formula; space group; case; theory; remark; me* [m₀]
matlockite-type BiClO; -; sheet, 1 layer; r2SCAN+D3(BJ); -; 0.29
Br₂Cl₂CsH₂Rb; C2, #5; -; r2SCAN meta-GGA; -; 0.40
Cd2Sn2PAs3; C2; -; HSE06 hybrid DFT; -; 0.04
Bi₂S₃Sb₂Se₃; Pmc2₁, #26; sheet, 1 layer; HISS; -; 0.17
Al₄S₃SeTe₂; Cm, #8; -; DFT (PBEsol); doubtful; 0.35
Al2Te5; I4/m; -; r2SCAN+D3(BJ); -; 0.45
Sc2InN3; I4/mmm; -; MS2; -; 0.33
Al₅AsP₂Sb₂; Imm2, #44; -; r2SCAN meta-GGA; -; 0.34
BiSiTe₃; R-3, #148; sheet, 2 layers; rVV10; -; 0.11
HLuOSe; P2₁/m, #11; -; BEEF-vdW; -; 1.02
SrSc₂SnO₆ (strontium scandium tin oxide); R3, #146; -; DFT (PBEsol); -; 0.56
KSn2Se2S2; P1; -; DFT (PBEsol); -; 0.68